Computed values

At the harmonic transition-state theory on RPBE//rev-vdW-DF2 level, the reaction Rh(EtCp)(cod)* + O* → Rh(cyclo[CH2CH2CHCHCH2CHCHCH])(EtCp)* + OH* on Rh(100) (cod: 1,5-cyclooctadiene) (remark: a bond is so stretched that an adsorbate may be little more than its pieces; a lower path, on which other bonds change too, may exist) shows a log10(k_rev/s⁻¹) at 300 °C, per site at unit coverages of -8.6.